DFT results

[transition-state theory on r2SCAN+rVV10 with PBEsol's prefactor] a single Os adatom on Ru(10-10) (remark: this method missed its lab check on barriers; the program warned about an electronic state; functionals disagree on its spin; the slab's magnetism may be an artefact; the prefactor is assumed, and may be tenfold off): k_ex per path, adatom ↔ surface atom (T = 25 °C) = 6.2e-15 s⁻¹, k_ex per path, adatom ↔ surface atom (T = 100 °C) = 1.4e-09 s⁻¹, k_ex per path, adatom ↔ surface atom (T = 250 °C) = 0.0018 s⁻¹, k_ex per path, adatom ↔ surface atom (T = 400 °C) = 4.4 s⁻¹
[transition-state theory on r2SCAN+rVV10] single W adatom on the Cu(111) surface whose outermost layer is one-quarter Pt (remark: not checked against measurements; the adatom is metastable, as it's lower once it enters or rearranges the surface; the added element's arrangement is assumed; the prefactor is assumed, and may be tenfold off): k_ex per path, adatom ↔ surface atom (T = 25 °C) = 0.00015 s⁻¹, k_ex per path, adatom ↔ surface atom (T = 100 °C) = 0.24 s⁻¹, k_ex per path, adatom ↔ surface atom (T = 250 °C) = 1100 s⁻¹, k_ex per path, adatom ↔ surface atom (T = 400 °C) = 120000 s⁻¹
[transition-state theory on r2SCAN+rVV10] a single W adatom on one layer of pseudomorphic Mo on Ta(110) (remark: not checked against measurements; the added element's arrangement is assumed; the prefactor is assumed, and may be tenfold off): k_ex per path, adatom ↔ surface atom (T = 25 °C) = 4.4e-07 s⁻¹, k_ex per path, adatom ↔ surface atom (T = 100 °C) = 0.0021 s⁻¹, k_ex per path, adatom ↔ surface atom (T = 250 °C) = 32 s⁻¹, k_ex per path, adatom ↔ surface atom (T = 400 °C) = 6700 s⁻¹
[transition-state theory on r2SCAN+rVV10] Zn adatom on Au(111) (remark: this method missed its lab check on barriers; the prefactor is assumed, and may be tenfold off): k_ex per path, adatom ↔ surface atom (T = 25 °C) = 720 s⁻¹, k_ex per path, adatom ↔ surface atom (T = 100 °C) = 58000 s⁻¹, k_ex per path, adatom ↔ surface atom (T = 250 °C) = 8.5e+06 s⁻¹, k_ex per path, adatom ↔ surface atom (T = 400 °C) = 1.4e+08 s⁻¹
[transition-state theory on r2SCAN+rVV10] Os adatom on Rh(100) (remark: this method missed its lab check on barriers; the program warned about an electronic state; the prefactor is assumed, and may be tenfold off): k_ex per path, adatom ↔ surface atom (T = 25 °C) = 1.2 s⁻¹, k_ex per path, adatom ↔ surface atom (T = 100 °C) = 350 s⁻¹, k_ex per path, adatom ↔ surface atom (T = 250 °C) = 240000 s⁻¹, k_ex per path, adatom ↔ surface atom (T = 400 °C) = 8.8e+06 s⁻¹
[transition-state theory on RPBE with PBEsol's prefactor] Ti adatom on Pd(100) (remark: the same calculation in r2SCAN+rVV10 missed its lab check on barriers; the adatom is metastable, as it's lower once it enters or rearranges the surface; the program warned about an electronic state; the slab's magnetism may be an artefact; the prefactor is assumed, and may be tenfold off): k_ex per path, adatom ↔ surface atom (T = 25 °C) = 1.3e+08 s⁻¹, k_ex per path, adatom ↔ surface atom (T = 100 °C) = 1e+09 s⁻¹, k_ex per path, adatom ↔ surface atom (T = 250 °C) = 1.1e+10 s⁻¹, k_ex per path, adatom ↔ surface atom (T = 400 °C) = 4e+10 s⁻¹
[transition-state theory on RPBE with r2SCAN+rVV10's prefactor] single Al adatom on Al(111) with 25% of the surface-layer atoms replaced by Cu (remark: not checked against measurements; the added element's arrangement is assumed; the prefactor is assumed, and may be tenfold off): k_ex per path, adatom ↔ surface atom (T = 25 °C) = 9.7e+06 s⁻¹, k_ex per path, adatom ↔ surface atom (T = 100 °C) = 1.5e+08 s⁻¹, k_ex per path, adatom ↔ surface atom (T = 250 °C) = 3.2e+09 s⁻¹, k_ex per path, adatom ↔ surface atom (T = 400 °C) = 1.8e+10 s⁻¹
[transition-state theory on RPBE with r2SCAN+rVV10's prefactor] a single Co adatom on two layers of pseudomorphic Ag on Mo(110) (remark: not checked against measurements; a lower site may have been missed; the added element's arrangement is assumed; the prefactor is assumed, and may be tenfold off): k_ex per path, adatom ↔ surface atom (T = 25 °C) = 2e+06 s⁻¹, k_ex per path, adatom ↔ surface atom (T = 100 °C) = 3.6e+07 s⁻¹, k_ex per path, adatom ↔ surface atom (T = 250 °C) = 9.5e+08 s⁻¹, k_ex per path, adatom ↔ surface atom (T = 400 °C) = 5.9e+09 s⁻¹